At the HSE12s level, ordered Hg0.6Zn0.4S [Cm] shows a calculated largest gap near EF of 1.099 eV and a calculated E_LUMO − E_HOMO of 1.099 eV.
According to HSE06, C substituting for N in Th2NAsO [P3m1] (1 in 6) has a calculated largest gap near EF of 0.749 eV, a calculated E_LUMO − E_HOMO of 0.447 eV, a net μ_spin per cell of 1 μB and a highest spin magnetic moment among all atomic sites of 0.317 μB.